Task: estimate the optB88-vdW//rev-vdW-DF2 result for the decomposition of surface-bound CH₂CO to surface-bound CH₂C and oxygen adatom on Cu(111) (remark: not checked against measurements).
Answer: ΔE_r (each adsorbed species calculated separately) 0.56 eV

Task: estimate the TASK on r2SCAN geometries result for the shifted antiphase boundary on (110) in CdTe (F-43m) (after sliding sideways from the ideal structure, repeated every 30 Å) (remark: not checked against measurements; a shift away from the gap comes only from the repetition).
Answer: calculated decrease in band gap 0.037 eV, VBM shift relative to the perfect crystal 0.095 eV and E_CBM − E_CBM(perfect crystal) 0.058 eV

Task: estimate the HSE06 on r2SCAN geometries result for an O atom (bonded to 2 In and 2 Zn; 3.96 Å from the defect) at interstitial H (charge -1; as a hydroxyl; nearest metals Zn at 2.4 Å, In at 2.6 Å, Zn at 2.6 Å, In at 2.7 Å and Zn at 2.9 Å) in a-In–Ga–Zn–O with cation ratio In:Ga:Zn = 5:1:3 (remark: such values missed their lab check; a learned potential made the glass; it may ionize in a larger cell; metals trap two of the electrons, and in HSE06 such forms are almost never as stable as charge +1; includes a lasting rearrangement of the glass).
Answer: nuclear quadrupole coupling constant C_Q of ¹⁷O 3.11 MHz

Q: What does transition-state theory on r2SCAN+rVV10 (no better than guessing on published processes) give for the initial uptake of tricarbonyl(trimethylenemethane)ruthenium after the inhibitor benzotriazole (100 Pa; a full layer wherever it stays) on clean Ru(0001) vs. methylated amorphous SiO₂ as a proxy for SiOCH, with Si-CH₃ and OH densities of 2.8 and 1.4 nm⁻² (partial pressure of the precursor: 10 Pa) (remark: this method missed its lab check on sticking probabilities; first steps on ideal surfaces, not a film's selectivity; one patch of a glass that a learned potential made; the slab may have a lower form; this approach missed its lab check on selectivity; uptake on Ru(0001) is rough; uptake on SiOCH may be too low)?
A: The log10[uptake rate on Ru(0001) / uptake rate on SiOCH] at 150 °C is 11.0.

Q: What does r2SCAN+rVV10 give for Gd-doped monoclinic ZrO₂ (P21/c) with Gd on 12.5% of cation sites and charge-compensating vacancies on 3.12% of O sites (epitaxially strained to the (001) plane of the polar phase at 0% biaxial strain, in its own lowest-energy orientation, single Zr₂₈Gd₄O₆₂ SQS)?
A: The mean Born effective charge on Gd atoms is 4.01 e, the mean Born effective charge on Zr atoms is 5.24 e and the mean Born effective charge on O atoms is -2.62 e.

Q: What does transition-state theory on r2SCAN+rVV10 give for the reaction O-H* + Ru(cymene)(chd) → O-Ru(cymene)(chd·H)* (Ru(cymene)(chd) = (1,3-cyclohexadiene)(p-cymene)ruthenium) at a full inhibitor layer of (dimethylamino)trimethylsilane (bound by SiMe3(NMe2) + H* → SiC3H9* + C2H7N; 2.8 per nm²), less one molecule per cell, on OH-terminated amorphous SiO₂ (4.1 OH nm⁻²) (supercell area 1.45 nm², p_gas = 10 Pa) (remark: not checked against measurements; an unconfirmed saddle; one patch of a glass that a learned potential made; the slab has a lower form; with estimated vibrations)?
A: The activation energy of the reaction from the adsorbed state, from the local Arrhenius slope at 250 °C is 1.25 eV, the log10(ν / s⁻¹) of the reaction out of the adsorbed state at 250 °C is 12.0, the log10 of the rate constant from the adsorbed state in s⁻¹ at 250 °C is -0.1, the log10 of the backward rate constant (s⁻¹) at 250 °C is 8.8 and the log10 of the forward turnover frequency in s⁻¹ at 250 °C, neglecting the reverse reaction is -7.3.

Task: estimate the scalar-relativistic r2SCAN result for a single gas-phase pair of neutral N and Bi atoms (lowest-lying state found, unrestricted orbitals).
Answer: net number of unpaired electrons at 1.1 Å 0.00, net number of unpaired electrons at 1.2 Å 0.00, net number of unpaired electrons at 1.3 Å 0.00, net number of unpaired electrons at 1.4 Å 0.00, net number of unpaired electrons at 1.5 Å 0.00 and net number of unpaired electrons at 1.6 Å 0.00

Task: estimate the B2GP-PLYP-D3(BJ)//ωB97X-D3(BJ) result for the gas-phase dissociative electron attachment e⁻ + BMe2(CH2tBu) → BMe2 + CH2tBu⁻ (remark: not checked against measurements).
Answer: thermochemical threshold E_th(0 K) 4.12 eV